{"compound": "SiC", "space_group": "Pmma", "system": "at 2 GPa", "method": "RPBE", "density of states within about 0.2 eV of the Fermi level [states/eV per atom]": 0.195, "mean Fermi velocity [10⁵ m/s]": 8.125}
{"compound": "Ta3WVC5", "space_group": "Imm2", "system": "-1% biaxial strain in the (001) plane", "method": "DFT (PBEsol)", "density of states within about 0.2 eV of the Fermi level [states/eV per atom]": 0.426, "energy relative to the unstrained cell [meV/atom]": 4.466, "mean in-plane stress, positive in tension [GPa]": -7.002}
{"compound": "InAlPSb", "space_group": "Pmm2, no. 25", "system": "P = 2 GPa", "method": "DFT (PBEsol)", "density of states within about 0.2 eV of the Fermi level [states/eV per atom]": 0.361, "mean Fermi velocity [10⁵ m/s]": 9.504}
{"compound": "ZnGeSn2N4", "space_group": "I-4, no. 82", "method": "DFT (PBEsol)", "density of states within about 0.2 eV of the Fermi level [states/eV per atom]": 0.155}
{"compound": "CdSbSnBr", "space_group": "Pmmn, no. 59", "system": "+0.75% axial strain in the [010] direction", "method": "DFT (PBEsol)", "density of states within about 0.2 eV of the Fermi level [states/eV per atom]": 0.273, "energy relative to the unstrained cell [meV/atom]": 0.157, "uniaxial stress, positive in tension [GPa]": 0.191}
{"compound": "Pt2Cu3", "space_group": "R-3m, no. 166", "method": "optB88-vdW", "density of states within about 0.2 eV of the Fermi level [states/eV per atom]": 0.475}
{"compound": "L12 Pt3Al", "method": "DFT (PBEsol)", "density of states within about 0.2 eV of the Fermi level [states/eV per atom]": 0.656, "mean Fermi velocity [10⁵ m/s]": 3.850, "energy relative to the P4/mbm structure [meV/atom]": 6.53}
{"compound": "Cs2MnFeS4", "space_group": "Imm2, no. 44", "system": "ε_biax = -3% in the (001) plane", "method": "DFT (PBE)", "remark": "not the ground state; doubtful", "density of states within about 0.2 eV of the Fermi level [states/eV per atom]": 0.296, "spin polarisation near the Fermi level [%]": 6.79}
{"compound": "In2O", "space_group": "Pn-3m", "system": "on the lattice of Hg2O", "method": "r2SCAN meta-GGA", "density of states within about 0.2 eV of the Fermi level [states/eV per atom]": 0.470}
{"compound": "full-Heusler MnCo2Ga", "method": "DFT (PBEsol)", "density of states within about 0.2 eV of the Fermi level [states/eV per atom]": 0.545, "mean Fermi velocity [10⁵ m/s]": 1.939, "spin polarisation near the Fermi level [%]": 75.84, "shear modulus (Hill average) [GPa]": 94.45, "Young's modulus (Hill average) [GPa]": 248.2, "elastic constant C11 [GPa]": 279.1}
{"compound": "Pt2LiZn", "space_group": "P4/mmm, no. 123", "method": "r2SCAN meta-GGA", "density of states within about 0.2 eV of the Fermi level [states/eV per atom]": 0.231, "mean Fermi velocity [10⁵ m/s]": 8.575}
{"compound": "AgNiAsI", "space_group": "R3m, no. 160", "method": "DFT (PBE)", "density of states within about 0.2 eV of the Fermi level [states/eV per atom]": 0.660, "mean Fermi velocity [10⁵ m/s]": 3.711}
{"compound": "Ti2Hf2VN5", "space_group": "I4mm, no. 107", "method": "DFT (PBEsol)", "density of states within about 0.2 eV of the Fermi level [states/eV per atom]": 0.496, "spin polarisation near the Fermi level [%]": 5.64, "largest spin moment on one atom [μB]": 0.264}
{"compound": "Cu3Al5", "space_group": "Pm, no. 6", "system": "ε_biax = -3.6% in the (001) plane", "method": "DFT-LDA", "density of states within about 0.2 eV of the Fermi level [states/eV per atom]": 0.270}
{"compound": "ordered CoSi0.5Ge0.5", "space_group": "P4/mmm, no. 123", "method": "r2SCAN meta-GGA", "density of states within about 0.2 eV of the Fermi level [states/eV per atom]": 0.208, "mean Fermi velocity [10⁵ m/s]": 7.227, "spin polarisation near the Fermi level [%]": 20.96, "largest spin moment on one atom [μB]": 0.971}
{"compound": "VOCl", "system": "sheet", "method": "DFT (PBE)", "density of states within about 0.2 eV of the Fermi level [states/eV per atom]": 0.758, "spin polarisation near the Fermi level [%]": 100, "largest spin moment on one atom [μB]": 1.875}